First-principles data

[HSE06] rhombohedral Rb4MgCl6 (R-3c, #167): theoretical direct gap Eg^dir = 6.26 eV
[optB86b-vdW] tetragonal La4Mg (I4/mmm, #139): density = 5.81 g/cc, E_hull (compound itself excluded from the hull) = 16 meV/atom, electronic density of states at the Fermi level N(EF) = 1.51 per eV per atom
[r²SCAN] orthorhombic Sr3Cu3Zn (Cmcm, #63): theoretical E_gap = 0.00 eV
[r²SCAN] MgIn2N2 (P63/mmc): shear modulus μ = 64 GPa, Young's modulus of elasticity = 163 GPa
[RPBE] hexagonal Sc3V2Si3(10-10) (P6_3/mcm, #193) (remark: on the Sc side of (10−10), next to Sc and V): RPBE activation energy for N2* dissociation = 0.67 eV, DFT-RPBE energy of side-by-side N2 dissociation products = -4.40 eV
[band alignment (HSE06, as a correction to r2SCAN)] orthorhombic bismuth tungsten oxide (Bi2WO6) (Aea2, #41), (110) slab, atoms: as cut, against: InP: HSE06 CBO vs. InP = 1.47 eV, valence-band discontinuity ΔEv seen by holes from InP (HSE06 hybrid functional) = 0.72 eV, HSE06 limiting barrier height for carriers from InP = 0.72 eV
[r2SCAN+rVV10] trigonal GaGeSe3 (P-31m, #162): average volume per atom = 23.8 A^3/atom
[r²SCAN] tetragonal PtCu5Al2 (P-4m2, #115): incompressibility = 164 GPa
[r2SCANh] Fe3Al2Si4 (Cmcm): density = 5.13 g/cc, E_hull (compound itself excluded from the hull) = 53 meV/atom
[r2SCAN+rVV10] triclinic KSbSe2 (P-1, #2): density = 4.37 g/cc, E_hull (compound itself excluded from the hull) = -19 meV/atom, atomisation energy per atom = 3.09 eV atom⁻¹
[r²SCAN] rhombohedral Ag3SF (R3, #146): incompressibility = 49 GPa
[r²SCAN] triclinic Ba4VN4 (P-1, #2): elongation of the equilibrium crystal habit = 1.573, degree of flatness of the equilibrium particle shape = 1.16, Wulff area fraction of the main facet family = 28 %, Wulff-shape surface energy Σγ_hkl A_hkl/ΣA_hkl = 0.45 J m-2, formation energy of a 5-nanometer particle = -0.949 eV atom⁻¹, ECS sphericity = 0.88
[r2SCAN+rVV10] tetragonal Sc4GaTe (P4/nmm, #129): incompressibility = 76 GPa
[r²SCAN] orthorhombic Sm2Ir2Ge (Immm, #71) (remark: 4f moments left out): magnetic moment per atom = 0.00 μ_B/atom
[r2SCAN+rVV10] KInSb4 (Pnma), (011) surface: surface energy σ = 0.53 J m-2
[r2SCAN, against HSE06's band edges] trigonal barium tetragermanate (BaGe4O9) (P321, #150), point defect Ti_Ge: donor ionisation energy (EC − ED) = 4.19 eV, acceptor charge transition level referenced to the VBM = 5.05 eV, min(ET − EV, EC − ET) for the deepest defect level = 1.01 eV